r²SCAN molecular dynamics run on hydroxylated monoclinic HfO2(001), with 7.6 bridging OH per nm², then modified (OH replaced by Br: 3.8 per nm²), recoil ejection of HfBr from the surface, kick along the outward normal to the group HfBr as a whole with ligands that it shared with its neighbours, which has 5 Hf-O and 1 Br-Hf bonds to the surface and whose Hf lies 2.60 Å below the highest atom, 1.06 nm² cell at 0 K, one trajectory after a recoil of 11.91 eV, the departing fragment being the kicked atoms with any ligands that hung on them, less any that have broken away (remark: may be off, as the trajectory didn't conserve energy well) finished: rise of the departing fragment (at 17.8 fs) = 0.51 Å, rise of the departing fragment (at 37.3 fs) = 1.00 Å, rise of the departing fragment (at 61.3 fs) = 1.51 Å, rise of the departing fragment (at 91.3 fs) = 2.00 Å, rise of the departing fragment (at 130.3 fs) = 2.50 Å, rise of the departing fragment (at 187.3 fs) = 3.01 Å
B2GP-PLYP-D3(BJ)//ωB97X-D3(BJ) run on gas-phase dissociative electron attachment e⁻ + TeCl(OSiMe3) → TeCl + OSiMe3⁻ (remark: not checked against measurements) finished: thermochemical threshold energy at 0 K = -0.04 eV
RPBE run on cadmium selenide (CdSe) (P6_3mc), wurtzite structure, in shear on (10-10) along [-12-10], other stresses relaxed (remark: the same calculation in r2SCAN missed its lab check) finished: ideal shear strength (first peak of the true stress) = 2.56 GPa
r²SCAN ΔSCF run on amorphous 10:1:1 indium-gallium-zinc oxide, Ga atom (with a share of the trapped electrons; neighbours O at 1.87, 1.88 and 1.89 Å; nearest metal In at 2.76 Å; 1.61 Å from the defect) at an O vacancy with one H 2.5 Å away (charge -1; as H on metal; the missing O was bonded to 2 In and 1 Ga; the metals nearest to the vacant site are In at 1.4 Å, Ga at 1.6 Å, In at 2.2 Å, In at 3.2 Å and In at 3.5 Å) (remark: not checked against measurements; a learned potential made the glass; metals trap two of the electrons, and in HSE06 such forms are almost never as stable as charge +1; without the cell's charged background, about 0.2 eV higher per unit of positive charge) finished: core-level Ga 2p binding-energy shift (relative to its element's mean in the defect-free film) = 0.05 eV
HISS + one-dimensional multiphonon theory with HSE06 coupling run on rutile TiO2 (P42/mnm), vanadium (V, which isn't a vacancy) on Ti's site, net spin 0 μB at charge +1 and 1 μB at charge 0 (remark: depends on the cell's size; the host also self-traps holes; other routes probably dominate; depends on where the coupling is taken; such values missed their lab check badly, and real capture can be far faster) finished: direct multiphonon capture cross-section at 300 K (hole capture at charge 0) = 9.2e-17 cm²
HSE06 on r²SCAN geometries run on interstitial Rh in amorphous HfAl2O5, charge 0, mean over cells' lowest sites (remark: not checked against measurements; a learned potential made the glass; the glass settled further in some cells) finished: solution energy (against a free Rh atom) = -2.00 eV
binary-encounter-Bethe (BEB) theory on G0W0 levels//ωB97X-D3(BJ) run on gaseous IrOF2, name: difluorooxoiridium (remark: not checked against measurements) finished: total electron-impact ionization cross section at 100 eV = 9.11 Å², total electron-impact ionization cross section at 200 eV = 8.05 Å², total electron-impact ionization cross section at 500 eV = 5.18 Å², total electron-impact ionization cross section at 1000 eV = 3.26 Å²
binary-encounter-Bethe (BEB) theory on G0W0 levels//ωB97X-D3(BJ) run on gaseous NFBr, name: bromofluoronitrogen (remark: this method missed its lab check) finished: peak total electron-impact ionization cross section = 6.65 Å²